With r2SCAN+rVV10+SOC, we obtain for the Pb$_\text{Si}$ defect in SrAgCuSi$_{2}$ [I$\bar{4}$m2] (1 out of 10) (remark: doubtful: it includes the strain energy of another functional's geometry) a substitution energy of 0.44 eV. Calculations on a (0001) slab of VNi$_{3}$ [P6$_{3}$/mmc] (t$_{film}$ = 8.2 Å) with r2SCAN yield a mean distance to the nearest neighbour of 2.416 Å, a distance between the film's outermost nuclei of 6.065 Å and a shortest distance between two atoms of 2.400 Å. With PBEsol, we obtain for the neutral V$_\text{Se}$ defect (site 2 of 2) in AuGaSe$_{2}$ [Cc] (32-site supercell, all Δμ = 0 relative to the elemental phases) a defect formation energy of 1.59 eV. With r2SCAN, we obtain for a neutral Nb-on-Hf antisite in Hf2NbAl [P4/mmm] (32-atom cell, from the pure elements) a defect formation energy of -0.06 eV. Calculations on the neutral V$_\text{O}$ defect (7-fold site) in Cs$_{4}$FeO$_{3}$ [P$\bar{1}$] (periodic cell with 32 atoms) with r2SCAN+rVV10 (remark: doubtful: the moment doesn't fit the electron count, so bands are partly filled on this k-mesh) yield a net spin moment of the cell of 14.17 μB and a largest spin moment on one atom of 3.257 μB. Calculations on AlSb (aluminum antimonide) with TASK yield a calculated widest gap near the Fermi level of 2.105 eV and a calculated gap between filled and empty levels of 2.105 eV. As measured, it has a band gap of 1.58 eV (indirect). Calculations on the neutral V$_\text{S}$ defect (site 2 of 3) in In$_{2}$Ga$_{2}$S$_{5}$Se [C2] (30-site supercell, all Δμ = 0 relative to the elemental phases) with HSE06 (remark: doubtful: it includes the strain energy of another functional's geometry) yield a defect formation energy of 3.00 eV. With r2SCAN, we obtain for a (10$\bar{1}$1) slab of Pd$_{2}$AuBi$_{4}$ [R$\bar{3}$m] (t$_{film}$ = 7.8 Å) a work function of 4.20 eV. Calculations on Al$_{5}$Ga$_{3}$Ge$_{4}$O$_{20}$ [P1] with r2SCAN yield a hole mass (harmonic mean over directions) of 2.900 m_e, a median energy of the optical transitions of 11.90 eV and an energy of mixing from Ga2GeO5 and Al2GeO5 in the Pnnm structure of 1.912 meV/atom. Calculations on PtAg$_{5}$ [P$\bar{6}$m2] with r2SCAN yield a lattice constant a of 2.847 Å and a lattice constant c of 14.36 Å. Calculations on a (1 0 0) slab of TiMo [Pmmn] (t$_{film}$ = 4.4 Å) with HISS (remark: doubtful: it includes the strain energy of another functional's geometry) yield a surface energy of 2.58 J/m2. With rMS-RPBEl, we obtain for a (1 1 0) slab of In$_{6}$P$_{2}$As$_{3}$Sb [P2/m] (t$_{film}$ = 3.4 Å) (remark: doubtful: it includes the strain energy of another functional's geometry) a surface energy of 0.51 J/m2. Calculations on Ba$_{3}$SrPt$_{4}$Te$_{4}$ [C2/m] with r2SCAN yield a volume of 28.6 Å³/atom. With PBEsol, we obtain for a monoclinic AuTe₂Cl(010) slab [Cm] (8.0 Å film) an ionization energy of 5.46 eV. With LDA, we obtain for AgCu$_{4}$Zn$_{5}$ [P4/mmm] a density of states within about 0.2 eV of the Fermi level of 0.252 states/eV per atom. Calculations on Br substituting for O in IrO2 [Pa-3] (1 in 16) with mBEEF yield a density of states within about 0.4 eV of the Fermi level of 0.632 states/eV per atom.